At the Boltzmann equation in r2SCAN+rVV10 level, orthorhombic GeS (Pnma) shows a ratio of coherence conductivity κc to total lattice thermal conductivity κL at 300 K (BTE with the r2SCAN functional) of 3.00 %, a κL,max/κL,min at 300 K (r2SCAN, BTE) of 5.81, a lattice contribution to the thermal conductivity along the least conducting axis at 300 K, calculated by solving the BTE with the r²SCAN functional of 1.90 W/(m K), a ⟨Γ/ω⟩ (phonon BTE, r2SCAN, 300 K) of 1.20 % and an average κL at 300 K (BTE, r2SCAN) of 5.74 W/(m K). In experiments on it, the thermal conductivity is 2 W/(m K) (single crystal, 298 K, approximate).
According to phonons alone in r2SCAN, at 300 K, LaRh2Si2 (#139) has a conduction-electron mean free path at 300 K calculated with r2SCAN plus any correction for spin-orbit interaction of 8.1 nm and a ρph(300 K) from r2SCAN with any SOC correction of 23.98 μΩ·cm.